| Formula | Space group | Case | Method | Result | expt. |
|---|---|---|---|---|---|
| YIn3O6 | P1 | - | r2SCAN | computed least direct gap 2.15 eV | - |
| rhombohedral BiFeO3 | R3c | - | r2SCAN | weak magnetisation μ0M 7.8 mT | - |
| Mn6N | C2/m | - | r2SCAN | volume 13.2 Å³ per atom | - |
| orthorhombic Cs₂As₃ | Fmmm | - | SCAN | density 4.05 g/cm³ | - |
| monoclinic FeCrTe₅ | P2₁/c | - | r2SCAN+rVV10 | net magnetic moment 0.00 μB per atom | - |
| hexagonal NaFe₃Pt₂O₉ | P6₃/mcm | - | r2SCAN+U | formation energy -1.30 eV per atom | - |
| monoclinic vanadium pentoxide | C2/m | - | the RPA on two polymorphs | correction by the RPA to the energy above the start 0.0 meV per atom; energy above the start by the RPA 0.0 meV per atom; lowering by the RPA of the energy above the start 0.0 meV per atom | - |
| tetragonal Ca₅PtSi₂ | I4/mcm | (4 1 1) surface | PBEsol | work function 2.84 eV | - |
| tetragonal beryllium arsenide | I-42d | - | derived from diffusion Monte Carlo on cohesion (with LDA's fixed nodes) and from the RPA on formation and cohesion (on r2SCAN's orbitals) | shortfall of the RPA's cohesive energy 0.06 eV per atom | - |
| hexagonal CrTa₁₁N₁₂ | P-62m | (11-22) surface | r2SCAN | surface energy 2.77 J/m² | - |
| FePdSnGeS4 | Pc | - | r2SCAN+rVV10 | computed least direct gap 0.35 eV | - |
| trigonal YRh₃In₂ | P-3m1 | - | r2SCAN | shear modulus 62 GPa; Young's modulus 164 GPa | - |
| LaSc(BH4)6 | Fm-3 | - | r2SCANh | net magnetic moment 0.00 μB per atom | - |
| BaZnTi2N4 | P213 | - | r2SCAN | density 5.02 g/cm³; energy above competing phases 27 meV/atom; cohesive energy 5.27 eV/atom | - |
| monoclinic iron(II) oxide | C2/c | - | r2SCAN+U | formation energy -1.43 eV per atom | FeO (wustite, Fm-3m): formation enthalpy = -63.7 kcal/mol (298 K) |
| orthorhombic Ni₅B₃ | Pnma | - | r2SCAN | density 7.89 g/cm³; energy above competing phases 20 meV/atom; cohesive energy 5.50 eV/atom; states at Fermi level 0.51 per eV per atom | - |